First-principles data

NiAg2Zn3 (P4/mmm) by r2SCAN+SOC => N(E) within ~0.2 eV of EF 0.366 states/eV per atom
Pb2In2STe4 (R3m, No. 160), on the lattice of Pb2Bi2STe4 by LDA => N(E) within ~0.2 eV of EF 0.321 states/eV per atom
PdAuSn4 (P4/mmm, No. 123) by LDA => N(E) within ~0.2 eV of EF 0.386 states/eV per atom
Pd2Au2Zn (I4/mmm, No. 139) by BEEF-vdW => N(E) within ~0.2 eV of EF 0.258 states/eV per atom
Zr6NiGa2 (P-62m, No. 189), at 2 GPa by r²SCAN => N(E) within ~0.2 eV of EF 1.074 states/eV per atom
Hf2Ta2C3N (Pmmm) by HSE06 => N(E) within ~0.2 eV of EF 0.184 states/eV per atom
hexagonal Mn3Ge (P6_3/mmc, No. 194), -2.25% uniaxial strain along [0001], other dimensions held by LDA (VWN) => N(E) within ~0.2 eV of EF 1.444 states/eV per atom, spin polarisation near the Fermi level -19.00 %, max. atomic spin moment ms 1.973 μB [expt.: unstrained Mn3Ge (hexagonal, P63/mmc): ordered moment 2 μB (for Mn, neutron diffraction)]
Y3ScC2Se2 (P3m1, No. 156) by WC => N(E) within ~0.2 eV of EF 0.068 states/eV per atom
Sc3PtZn2 (P-3m1, No. 164) by GGA-PBEsol => N(E) within ~0.2 eV of EF 0.685 states/eV per atom, polycrystalline shear modulus in the Voigt-Reuss-Hill approximation 44.12 GPa, isotropic Young's modulus in the Voigt–Reuss–Hill (VRH) scheme 116.1 GPa, C11 182.8 GPa, C12 77.49 GPa, C13 55.32 GPa
Cd3BeN2O (P4/mmm), on the lattice of Ca3BeN2O by HSE06 => N(E) within ~0.2 eV of EF 0.070 states/eV per atom
CaPdAl6 (P4/mmm, No. 123), -1.6% biaxial strain in the (001) plane by HISS => N(E) within ~0.2 eV of EF 0.246 states/eV per atom, mean in-plane normal stress in the tension-positive convention -1.580 GPa
ordered CuS0.4Se0.2Te0.4 (R3m, No. 160) by r2SCAN+D3(BJ)-ATM => N(E) within ~0.2 eV of EF 0.722 states/eV per atom
Hf2N (dihafnium nitride) (P-3m1, No. 164) by vdW-DF-cx => N(E) within ~0.2 eV of EF 0.803 states/eV per atom, average vF 3.069 10⁵ m/s
AuInSn (R-3m) by LDA => N(E) within ~0.2 eV of EF 0.381 states/eV per atom
Sr3CaAu (Pm-3m, No. 221) by r²SCAN => N(E) within ~0.2 eV of EF 0.833 states/eV per atom, unscreened plasma energy averaged over polarisation directions 3.163 eV, bulk resistivity × MFP, directional mean 24.61 10⁻¹⁶ Ω m²
InSH (P-6m2, No. 187) by WC => N(E) within ~0.2 eV of EF 0.313 states/eV per atom, average vF 5.402 10⁵ m/s
Au4CuSn (Cmmm, No. 65) by SCAN+rVV10 => N(E) within ~0.2 eV of EF 0.296 states/eV per atom
SrAuIn2Ge (I4mm, No. 107) by r2SCAN+SOC => N(E) within ~0.2 eV of EF 0.235 states/eV per atom
Au7Rh (Fm-3m, No. 225), on the lattice of Ir7Rh by LDA => N(E) within ~0.2 eV of EF 0.447 states/eV per atom
Ru8Ga (I4/mmm, No. 139), on the lattice of Cu8Ga by r²SCAN => N(E) within ~0.2 eV of EF 0.673 states/eV per atom
In2Sn (P6_3/mmc, No. 194) by LDA => N(E) within ~0.2 eV of EF 0.475 states/eV per atom
Nb2Ni (P63/mmc) by r²SCAN => N(E) within ~0.2 eV of EF 1.256 states/eV per atom
LaY4Ag (P4/mmm) by GGA-PBEsol => N(E) within ~0.2 eV of EF 1.565 states/eV per atom, polycrystalline shear modulus in the Voigt-Reuss-Hill approximation 20.88 GPa, isotropic Young's modulus in the Voigt–Reuss–Hill (VRH) scheme 54.19 GPa, C11 78.61 GPa, C12 19.52 GPa, C13 39.32 GPa
MnIr2 (Cmmm, No. 65), +1.2% uniaxial strain along [010] by r2SCAN+rVV10 => N(E) within ~0.2 eV of EF 0.914 states/eV per atom, spin polarisation near the Fermi level 55.52 %, max. atomic spin moment ms 3.433 μB, total energy per atom referenced to zero strain 1.942 meV/atom, axial stress under uniaxial loading (tensile positive) 3.696 GPa